Relaxed structures from a DFT study of the gas-phase protolysis HfCl2F2 + HF → HfClF3 + HCl

They can include metastable forms and fragments. Learned potentials proposed many of the starting structures.

The reactants' complex (2 Cl, 3 F, 1 H and 1 Hf atoms, singlet), relaxed in ωB97X-D3(BJ):
7
pbc="F F F"
Hf -0.048 0.527 0.397
Cl -2.333 0.084 0.614
Cl 1.453 -1.283 0.825
F 0.311 1.61 1.9
F 0.401 1.7 -1.021
F -0.197 -0.99 -1.506
H 0.413 -1.648 -1.208
